{"compound": "AlH2(EtCp) adsorbed on Al-terminated RuAl(100)", "method": "r2SCAN+rVV10//rev-vdW-DF2", "remark": "the same calculation in rev-vdW-DF2 missed its lab check on binding energies", "adsorption free energy in the harmonic approximation at 200 °C and 10 Pa [eV]": -1.36, "adsorption free energy in the harmonic approximation at 300 °C and 10 Pa [eV]": -1.06, "adsorption free energy in the harmonic approximation at 400 °C and 10 Pa [eV]": -0.76}
{"compound": "β-trisilicon tetranitride", "system": "Ag_Si, net magnetization 2 μB (q = -1), 1 μB (q = -2)", "method": "DD-r2SCAN", "charge-state transition level (2-/-) referenced to the VBM [eV]": 2.39, "charge-state transition level (2-/-) under the CBM [eV]": 4.56}